Computed values

YH3O3 (P63/m), on the lattice of PrH3O3 | PBE | mean electron mass 0.54 electron masses